Q: What does HSE06 on r2SCAN geometries give for a Zn atom (bonded to 5 O; to 3 O without the defect; 2.59 Å from the defect) at interstitial H (charge +1; as a hydroxyl; nearest metals Zn at 2.4 Å, Ga at 2.4 Å, Ga at 2.6 Å, Zn at 2.6 Å and Ga at 2.8 Å) in Ga-Zn-O in the amorphous phase (Ga:Zn at. ratio 2:1) (remark: such values missed their lab check; a learned potential made the glass; includes a lasting rearrangement of the glass)?
A: The ⁶⁷Zn NMR quadrupolar coupling parameter C_Q is 27.8 MHz.

Task: estimate the DFT (r2SCAN) result for a Zn atom (bonded to 4 O; to 5 O without the defect; 3.08 Å from the defect) at an O vacancy holding two H (charge +2; as one H on metal and a hydroxyl; the missing O was bonded to 4 Zn; nearest metals Zn at 1.9 Å, Zn at 1.9 Å, Zn at 2.0 Å, Zn at 2.0 Å and Ga at 3.6 Å) in a-In–Ga–Zn–O with cation ratio In:Ga:Zn = 5:1:6 (remark: such values missed their lab check; a learned potential made the glass).
Answer: ⁶⁷Zn NMR quadrupolar coupling parameter C_Q 32.7 MHz and asymmetry η$_Q$ of the quadrupole coupling tensor 0.63

Q: What does DFT (r2SCAN) give for a Zn atom (bonded to 4 O; 3.36 Å from the defect) at interstitial H (charge -1; as a hydroxyl; nearest metals Zn at 2.3 Å, Zn at 2.4 Å, Ga at 2.7 Å, Zn at 2.9 Å and Ga at 3.0 Å) in a-In–Ga–Zn–O with cation ratio In:Ga:Zn = 2:1:3 (remark: such values missed their lab check; a learned potential made the glass; it may ionize in a larger cell; metals trap two of the electrons, and in HSE06 such forms are almost never as stable as charge +1)?
A: The ⁶⁷Zn NMR quadrupolar coupling parameter C_Q is 13.6 MHz and the asymmetry η$_Q$ of the quadrupole coupling tensor is 0.60.

Q: What does HSE06 on r2SCAN geometries give for a Zn atom (bonded to 5 O; 2.82 Å from the defect) at interstitial H (charge -1; as a hydroxyl; nearest metals Zn at 2.3 Å, Zn at 2.3 Å, Zn at 2.4 Å, Zn at 2.4 Å and Zn at 2.5 Å) in amorphous Ga-Zn oxide (Ga:Zn = 1:5) (remark: such values missed their lab check; a learned potential made the glass; it may ionize in a larger cell; metals trap two of the electrons, and in HSE06 such forms are almost never as stable as charge +1; includes a lasting rearrangement of the glass)?
A: The ⁶⁷Zn NMR quadrupolar coupling parameter C_Q is -13.2 MHz.